With LDA, we obtain for ScCu3Al2O6 (space group P-3m1) a m$_{e}$* of 0.62 m_0.
Calculations on Cr6PdPtN2 (space group Fm-3m) (+6.75% shear strain between [001] and [110]) with r2SCAN+rVV10 yield a total magnetic moment per atom of 1.03 Bohr magnetons per atom.
Calculations on ordered Si$_{0.5}$Sn$_{0.5}$ (space group P6$_{3}$mc, hexagonal) with PBEsol (remark: doubtful: the gap is so narrow that the bands may be crossed or inverted) yield a theoretical direct band gap of 0.118 eV.
With HSE06, we obtain for Ca$_{2}$CuSi (space group Amm2, orthorhombic) (on the lattice of Ca2IrSi) a theoretical band-gap energy of 0.00 eV.
With revTPSS, we obtain for LuYO$_{4}$ (space group Cm, monoclinic) a theoretical band-gap energy of 3.89 eV.
With HSE06, we obtain for CaMgGe (space group F$\bar{4}$3m, cubic) a theoretical band-gap energy of 1.09 eV.
Calculations on Au2AgZn (space group P4/mmm) (at 9 GPa) with HSE06 (remark: without LO-TO splitting) yield an ω$_{max}$(Γ) of 192 1/cm.
Calculations on NaAlSnTeSe$_{3}$ (space group P1, triclinic) with PET-OMat-S (machine-learned potential) yield a polycrystalline transverse sound velocity of 1.465 km s⁻¹ and a Debye temperature Θ$_{D}$ from the average sound velocity of 151.8 K.
With HSE06, we obtain for Nb$_{3}$FeRh$_{2}$ (space group P4/mmm, tetragonal) a total magnetic moment per atom of 0.43 Bohr magnetons per atom.
With HSE06, we obtain for Fe$_{4}$HfSi$_{3}$ (space group P4/mmm, tetragonal) an average volume per atom of 11.2 A^3/atom.
With SCAN+rVV10, we obtain for H (space group Pa-3) (at 4 GPa) (remark: doubtful: the pseudopotential, basis or grid may have caused an error) an average volume per atom of 6.2 A^3/atom.
With LDA, we obtain for BiAsTe$_{3}$ (space group Cm, monoclinic) (remark: without LO-TO splitting) an ω$_{max}$(Γ) of 184 1/cm.
With r2SCAN+D3(BJ), we obtain for K$_{3}$AuO$_{2}$ (space group Ibam, orthorhombic) (remark: doubtful) a hole conductivity effective mass (directional harmonic mean) of 6.480 m_0.
Calculations on Nb3In (space group Cmmm) with r2SCAN yield a dimensionless electron–phonon coupling λ$_{el}$-ph of 0.784 and a 300 K electron mean free path of 3.634 nm.
Calculations on Cu$_{2}$InGaS$_{4}$ (space group I$\bar{4}$, tetragonal) (+1.5% uniaxial strain along [110], other dimensions held) with PBEsol yield a minimum optical phonon frequency ω$_{min}$ at the Γ point (imaginary modes negative) of 75.97 1/cm.
Calculations on ordered In$_{0.75}$Al$_{0.25}$P (space group R3m, rhombohedral) (+1.5% shear strain between [11-20] and [0001]) with PBEsol (remark: without LO-TO splitting) yield an ω$_{max}$(Γ) of 429 1/cm.
With HSE06, we obtain for Sr$_{2}$Cu$_{2}$Ga (space group Immm, orthorhombic) a theoretical band-gap energy of 0.00 eV.
Calculations on CaZn$_{4}$S$_{5}$ (space group I$\bar{4}$m2, tetragonal) with LDA yield a hole conductivity effective mass (directional harmonic mean) of 0.772 m_0.
Calculations on Zn$_{4}$SnSiO$_{8}$ (space group I$\bar{4}$, tetragonal) with HSE06 (remark: doubtful: the cell and its end members may not have kept one structure) yield a Zn$_{2}$SiO$_{4}$–Zn$_{2}$SnO$_{4}$ mixing energy (I$\bar{4}$2d endmembers as reference) of 30.01 meV per atom.
With PBEsol, we obtain for CuGaW$_{2}$O$_{6}$ (space group R3, rhombohedral) (+1.6% biaxial strain in the (0001) plane) a minimum optical phonon frequency ω$_{min}$ at the Γ point (imaginary modes negative) of -193.5 1/cm.
With SevenNet-0 (machine-learned potential), we obtain for Hf2NiSi2 (space group Immm) (on the lattice of Hf2PdSi2) (remark: without LO-TO splitting) an ω$_{max}$(Γ) of 346 1/cm.
With PBEsol, we obtain for Ag$_{2}$CdTiSe$_{2}$Te$_{2}$ (space group Fmm2, orthorhombic) (remark: doubtful: the gap is so narrow that the bands may be crossed or inverted) a theoretical band-gap energy of 0.08 eV.
With MACE-MPA-0 (machine-learned potential), we obtain for Ge$_{3}$Si$_{6}$C (space group Cm, monoclinic) (+1.5% uniaxial strain along [001]) an average volume per atom of 19.1 A^3/atom.
With SevenNet-0 (machine-learned potential), we obtain for NaRb$_{2}$TlBr$_{6}$ (space group R$\bar{3}$, rhombohedral) (remark: doubtful: the cell is unstable against strain in DFT) a bulk modulus B of 14 GPa.